Crystal	System	Theory	Remark	Energy of the heaped or upright form less the flat-lying form [eV]
Ag ad-cluster of 6 atoms on Cu(111)	no chemical reaction with the support	PBEsol	the same calculation in r2SCAN+rVV10 missed its lab check; a larger cell may hold a lower, longer shape	0.37